compound, space group, system, method, remark, result
AlIn3GaN5, Imm2, -, SevenNet-l3i5 (machine-learned potential), -, lowest optical phonon at the zone centre (negative if imaginary) 81.59 cm⁻¹
Cr3WTa4N4, Amm2, -, MACE-MPA-0 (machine-learned potential), -, lowest optical phonon at the zone centre (negative if imaginary) 70.27 cm⁻¹
W4VSi3, I4/mcm, -, PET-OMAD-S (machine-learned potential), -, lowest optical phonon at the zone centre (negative if imaginary) 100.9 cm⁻¹
Hf4Si2CP, P-3m1, -, SOGGA, -, lowest optical phonon at the zone centre (negative if imaginary) 67.54 cm⁻¹
CrMnP2, P63/mmc, -, PET-OMat-S (machine-learned potential), -, lowest optical phonon at the zone centre (negative if imaginary) 139.9 cm⁻¹
Ge2ZrSnO6, P4/mmm, -, DFT (PBEsol), -, lowest optical phonon at the zone centre (negative if imaginary) -235.2 cm⁻¹; onset of strong absorption (10 per μm) 2.663 eV; reflectance at 589 nm 29.23 %; refractive index at 589 nm 3.349; extinction coefficient at 589 nm 0.118; refractive index at 193 nm 1.561
Ga2CuPS2, I-4m2, -, PET-MAD-S 1.6 (machine-learned potential), -, lowest optical phonon at the zone centre (negative if imaginary) 76.75 cm⁻¹
Co3FeSc2, R-3m, -, DFT (r2SCAN), doubtful, lowest optical phonon at the zone centre (negative if imaginary) 169.7 cm⁻¹
W5Mo2, R-3m, -, EAM (force field), -, lowest optical phonon at the zone centre (negative if imaginary) 139.6 cm⁻¹
Sc2AsSb, R-3m, -, MACE-MPA-0 (machine-learned potential), -, lowest optical phonon at the zone centre (negative if imaginary) 128.4 cm⁻¹
Pb3SSe2, P-3m1, under biaxial strain of -0.75% in the (0001) plane, DFT (r2SCAN), -, lowest optical phonon at the zone centre (negative if imaginary) 31.52 cm⁻¹
CoPt3Ni4, Imm2, -, PET-OMat-S (machine-learned potential), -, lowest optical phonon at the zone centre (negative if imaginary) 90.49 cm⁻¹
Mg2CdHf, P4/mmm, -, DFT (PBEsol), -, lowest optical phonon at the zone centre (negative if imaginary) 105.6 cm⁻¹
GaNiPdHf, F-43m, -, DFT (PBEsol), -, lowest optical phonon at the zone centre (negative if imaginary) 95.31 cm⁻¹
Al4CuAg, C2/m, -, DFT (PBEsol), -, lowest optical phonon at the zone centre (negative if imaginary) 73.11 cm⁻¹
Na4SrCS, P-6m2, -, MACE-MPA-0 (machine-learned potential), doubtful: it relaxed to a cell whose proportions differ from the given one's by over 8%, lowest optical phonon at the zone centre (negative if imaginary) -171.2 cm⁻¹
WZr4, I4/m, -, PET-OMat-S (machine-learned potential), -, lowest optical phonon at the zone centre (negative if imaginary) 68.64 cm⁻¹
GaCo2Fe2, R-3m, -, PET-OMat-S (machine-learned potential), -, lowest optical phonon at the zone centre (negative if imaginary) 186.0 cm⁻¹
Ca2LiNaI6, R3, -, PET-OMat-S (machine-learned potential), -, lowest optical phonon at the zone centre (negative if imaginary) 36.56 cm⁻¹
weberite-type NbLa3O7, Pnma, under biaxial strain of -1.2% in the (100) plane, DFT (PBEsol), -, lowest optical phonon at the zone centre (negative if imaginary) 17.43 cm⁻¹; mean electronic relative permittivity 5.075; long-wavelength refractive index (mean over directions) 2.253
Al4Ga2N3P3, P3m1, -, DFT (PBEsol), -, lowest optical phonon at the zone centre (negative if imaginary) 56.23 cm⁻¹
Hg6TeS5, P31m, -, PET-OMat-S+D3(BJ) (machine-learned potential), -, lowest optical phonon at the zone centre (negative if imaginary) 16.12 cm⁻¹
La2Nb2C3, C2/m, -, PET-OMat-S (machine-learned potential), -, lowest optical phonon at the zone centre (negative if imaginary) 93.85 cm⁻¹
Pb4SSe2Te, I-42m, -, PET-MAD-S 1.6 (machine-learned potential), -, lowest optical phonon at the zone centre (negative if imaginary) -45.57 cm⁻¹
Pt5La2Si2, P4/mmm, -, DFT (PBEsol), -, lowest optical phonon at the zone centre (negative if imaginary) 63.10 cm⁻¹
AlSnFe, I4mm, -, DFT (r2SCAN), -, lowest optical phonon at the zone centre (negative if imaginary) 158.8 cm⁻¹
Ru4TaNb3, P4/mmm, -, DFT (PBEsol), -, lowest optical phonon at the zone centre (negative if imaginary) 52.76 cm⁻¹
RbGaP, C2/m, -, DFT (PBEsol), -, lowest optical phonon at the zone centre (negative if imaginary) 65.52 cm⁻¹
Sn2Ag3Ni6Pd, P-3m1, -, SevenNet-0 (machine-learned potential), -, lowest optical phonon at the zone centre (negative if imaginary) 40.41 cm⁻¹
Au2Lu, P6/mmm, -, vdW-DF-cx, -, lowest optical phonon at the zone centre (negative if imaginary) 43.35 cm⁻¹
CuRu9Fe2, P4/mmm, -, PET-OMat-S (machine-learned potential), -, lowest optical phonon at the zone centre (negative if imaginary) 94.35 cm⁻¹
NaKRbAs, P63mc, -, DFT (PBEsol), -, lowest optical phonon at the zone centre (negative if imaginary) 46.50 cm⁻¹